| Crystal | Space group | Method | Span between the two doping limits [eV] |
|---|---|---|---|
| Al$_{5}$AgS$_{8}$ | Pmma | derived from HSE06, and from the study of doping limits (r2SCAN+rVV10, against HSE06's band edges) | 1.33 |
| CdAl2Se2S2 | R-3m | derived from HSE06+D3, and from the study of doping limits (r2SCAN+rVV10, against HSE06's band edges) | 0.65 |
| AlSi$_{29}$C$_{29}$N | Cm | derived from HSE06, and from the study of doping limits (r2SCAN, against HSE06's band edges) | 2.22 |
| La3CuSnS7 | P63 | derived from HSE06, and from the study of doping limits (r2SCAN, against HSE06's band edges) | 1.87 |
| Ga3AsS3 | Cm | derived from HSE06, and from the study of doping limits (r2SCAN+rVV10, against HSE06's band edges) | 0.85 |
| RbTaW4S10 | Amm2 | derived from HSE06, and from the study of doping limits (r2SCAN+rVV10, against HSE06's band edges) | 0.88 |
| orthorhombic Li$_{3}$NaSe$_{3}$TeTi | P2$_{1}$2$_{1}$2$_{1}$ | derived from HSE06, and from the study of doping limits (r2SCAN+rVV10, against HSE06's band edges) | 1.01 |
| AlZnAsS | Cc | derived from HSE06, and from the study of doping limits (r2SCAN, against HSE06's band edges) | 1.25 |
| MgLi$_{4}$Ge$_{2}$Se$_{7}$ | Cc | derived from HSE06, and from the study of doping limits (r2SCAN+rVV10, against HSE06's band edges) | 0.72 |
| InMg$_{2}$NaTe$_{4}$ | I$\bar{4}$2m | derived from HSE06, and from the study of doping limits (r2SCAN+rVV10, against HSE06's band edges) | 0.84 |
| Ga$_{2}$MgGeP$_{4}$ | I$\bar{4}$2m | derived from HSE06, and from the study of doping limits (r2SCAN, against HSE06's band edges) | 0.52 |
| CsGaGe4Se10 | I-4 | derived from HSE06, and from the study of doping limits (r2SCAN+rVV10, against HSE06's band edges) | 0.28 |
| yttrium oxyselenide | P$\bar{3}$m1 | derived from HSE06, and from the study of doping limits (r2SCAN, against HSE06's band edges) | 4.34 |
| MgLi$_{2}$GeSe$_{4}$ | I$\bar{4}$2m | derived from HSE06, and from the study of doping limits (r2SCAN, against HSE06's band edges) | 0.84 |
| GaZn$_{2}$AgO$_{4}$ | I$\bar{4}$2m | derived from HSE06, and from the study of doping limits (r2SCAN, against HSE06's band edges) | 0.59 |
| Cd$_{2}$PI | I$\bar{4}$2d | derived from HSE06, and from the study of doping limits (r2SCAN, against HSE06's band edges) | 1.23 |
| Al$_{2}$Si$_{34}$C$_{35}$O | Fmm2 | derived from HSE06, and from the study of doping limits (r2SCAN, against HSE06's band edges) | 0.54 |
| SnMgLi$_{2}$Se$_{4}$ | Pc | derived from HSE06, and from the study of doping limits (r2SCAN+rVV10, against HSE06's band edges) | 1.15 |
| TaRhO$_{4}$ | Pnc2 | derived from HSE06, and from the study of doping limits (r2SCAN, against HSE06's band edges) | 0.75 |
| Al$_{5}$AgTe$_{2}$Se$_{6}$ | P2 | derived from HSE06, and from the study of doping limits (r2SCAN+rVV10, against HSE06's band edges) | 0.59 |
| LiCd2Al5Te10 | I-4 | derived from HSE06, and from the study of doping limits (r2SCAN+rVV10, against HSE06's band edges) | 0.62 |
| Mg$_{10}$Sb$_{2}$Te$_{7}$ | I$\bar{4}$m2 | derived from HSE06, and from the study of doping limits (r2SCAN+rVV10, against HSE06's band edges) | 1.48 |
| PdK$_{2}$C$_{2}$ | P$\bar{3}$m1 | derived from HSE06, and from the study of doping limits (r2SCAN, against HSE06's band edges) | 1.99 |
| Sc$_{2}$GeSe$_{4}$ | Fd$\bar{3}$m | derived from HSE06, and from the study of doping limits (r2SCAN+rVV10, against HSE06's band edges) | 0.50 |
| PtZn$_{4}$O$_{6}$ | Immm | derived from HSE06, and from the study of doping limits (r2SCAN, against HSE06's band edges) | 0.02 |
| CdLi$_{4}$Ge$_{2}$TeSe$_{6}$ | C2 | derived from HSE06, and from the study of doping limits (r2SCAN, against HSE06's band edges) | 0.68 |
| monoclinic AgAlMgO$_{4}$Zn | Pc | derived from HSE06, and from the study of doping limits (r2SCAN, against HSE06's band edges) | 1.12 |